{"formula": "a-SiO2 with an OH site density of 4.1 sites/nm²", "case": "acetic acid adsorbed, 1.45 nm² cell, gas at 10 Pa", "xc": "transition-state theory on rev-vdW-DF2//r2SCAN+rVV10", "remark": "not checked against measurements; one patch of a glass that a learned potential made; the slab has a lower form", "log₁₀ of the equilibrium fractional surface coverage of the undissociated molecule at 250 °C, reactions excluded": -4.2}
{"formula": "bare (0001) face of ruthenium", "case": "(cyclopentadienyl)tris(dimethylamido)hafnium adsorbed on a full inhibitor layer of 1,2,4-triazole (bound by triazole → C2H3N3*; 3.8 per nm²), less one molecule per cell,, 1.57 nm² cell, gas at 10 Pa", "xc": "transition-state theory on optB88-vdW//r2SCAN+rVV10", "remark": "not checked against measurements; with estimated vibrations", "log₁₀ of the equilibrium fractional surface coverage of the undissociated molecule at 250 °C, reactions excluded": -3.6}
{"formula": "amorphous HfO2 with 6.7 OH per nm²", "case": "HfI4 adsorbed on a full inhibitor layer of ethanol (bound by EtOH + OH* → C2H5O* + H2O; 5.9 per nm²), 1.19 nm² cell, gas at 10 Pa", "xc": "transition-state theory on r2SCAN+rVV10", "remark": "not checked against measurements; one patch of a glass that a learned potential made; with estimated vibrations", "log₁₀ of the equilibrium fractional surface coverage of the undissociated molecule at 250 °C, reactions excluded": -8.3}
{"formula": "bare (110) face of tungsten", "case": "MoO2Cl2 adsorbed on a full inhibitor layer of acetylacetone (enol) (bound by Hacac → C5H7O2* + ½ H2; 2.7 per nm²), 1.48 nm² cell, gas at 10 Pa", "xc": "transition-state theory on rev-vdW-DF2//r2SCAN+rVV10", "remark": "not checked against measurements; it binds more strongly between the inhibitors; with estimated vibrations", "log₁₀ of the equilibrium fractional surface coverage of the undissociated molecule at 400 °C, reactions excluded": -9.5}
{"formula": "a-Al2O3 with an OH site density of 7.2 sites/nm²", "case": "MoCl5 adsorbed on a full inhibitor layer of trichloro(propyl)silane (bound by Si(nPr)Cl3 + H* → SiC3H7Cl2* + HCl; 2.7 per nm²), 1.11 nm² cell, gas at 10 Pa", "xc": "transition-state theory on HSE06-D3(BJ)//r2SCAN+rVV10", "remark": "not checked against measurements; one patch of a glass that a learned potential made; the slab has a lower form; with estimated vibrations", "log₁₀ of the equilibrium fractional surface coverage of the undissociated molecule at 400 °C, reactions excluded": -5.7}
{"formula": "clean (100) surface of TiN", "case": "SiH2I2 adsorbed on a full inhibitor layer of aniline (bound by aniline → C6H6N* + ½ H2; 4.5 per nm²), 1.78 nm² cell, gas at 10 Pa", "xc": "transition-state theory on optB88-vdW//r2SCAN+rVV10", "remark": "not checked against measurements; with estimated vibrations", "log₁₀ of the equilibrium fractional surface coverage of the undissociated molecule at 400 °C, reactions excluded": -10.4}
{"formula": "a-Si3N4 with an areal density of 4.3 per nm² for NH2 and 4.3 per nm² for NH", "case": "tetrakis(dimethylamido)hafnium adsorbed on a full inhibitor layer of HCOOH (bound by HCOOH + NH2* → CHO2* + NH3; 4.3 per nm²), 1.16 nm² cell, gas at 10 Pa", "xc": "transition-state theory on HSE06-D3(BJ)//r2SCAN+rVV10", "remark": "not checked against measurements; one patch of a glass that a learned potential made; the slab has a lower form; with estimated vibrations", "log₁₀ of the equilibrium fractional surface coverage of the undissociated molecule at 250 °C, reactions excluded": -8.0}
{"formula": "bare (110) face of molybdenum", "case": "Mo(CO)6 adsorbed on a full inhibitor layer of ethanethiol (bound by EtSH → C2H5S* + ½ H2; 5.9 per nm²), less one molecule per cell,, 1.54 nm² cell, gas at 10 Pa", "xc": "transition-state theory on optB88-vdW//r2SCAN+rVV10", "remark": "not checked against measurements; with estimated vibrations", "log₁₀ of the equilibrium fractional surface coverage of the undissociated molecule at 250 °C, reactions excluded": -10.8}
{"formula": "Si0.5Ge0.5(100)-(2×1), with one H on each dimer atom", "case": "PH3 adsorbed, 1.22 nm² cell, gas at 10 Pa", "xc": "transition-state theory on r2SCAN+rVV10", "remark": "not checked against measurements; one random arrangement of the alloy", "log₁₀ of the equilibrium fractional surface coverage of the undissociated molecule at 250 °C, reactions excluded": -8.5}
{"formula": "bare C54-TiSi2(001) slab", "case": "MoCl5 adsorbed on a full inhibitor layer of butanethiol (bound by BuSH → C4H9S* + H*; 5.1 per nm²), 1.57 nm² cell, gas at 10 Pa", "xc": "transition-state theory on r2SCAN+rVV10", "remark": "not checked against measurements; each molecule is taken to wait as the bound ion; the adsorbed precursor is ionized, so this holds only at about one per cell; the slab has a lower form; with estimated vibrations", "log₁₀ of the equilibrium fractional surface coverage of the undissociated molecule at 400 °C, reactions excluded": -1.7}
{"formula": "a-TiO2 with an OH site density of 4.1 sites/nm²", "case": "tetrakis(dimethylamido)hafnium adsorbed on a full inhibitor layer of acetylacetone (enol) (bound by Hacac + OH* → C5H7O2* + H2O; 2.0 per nm²), 1.46 nm² cell, gas at 10 Pa", "xc": "transition-state theory on r2SCAN+rVV10", "remark": "not checked against measurements; one patch of a glass that a learned potential made; with estimated vibrations", "log₁₀ of the equilibrium fractional surface coverage of the undissociated molecule at 250 °C, reactions excluded": -8.4}
{"formula": "bare Cu(111)", "case": "bis(hexafluoroacetylacetonato)copper adsorbed, 1.48 nm² cell, gas at 10 Pa", "xc": "transition-state theory on optB88-vdW//r2SCAN+rVV10", "remark": "not checked against measurements; a lower, reacted state exists; the adsorbed molecule has a nearly broken bond", "log₁₀ of the equilibrium fractional surface coverage of the undissociated molecule at 250 °C, reactions excluded": 0.0}